monoclinic CoIr$_{2}$S$_{5}$ (P2$_{1}$/m, No. 11) by r²SCAN+rVV10 → enthalpy of formation -0.49 eV/atom
orthorhombic BrNZr (Pmmn, No. 59) by r²SCAN+rVV10 → enthalpy of formation -1.90 eV/atom